Computed values

- Sc₂BC₂ (I4/mmm): DFT (PBEsol) density of states within about 0.2 eV of the Fermi level 0.382 states/eV per atom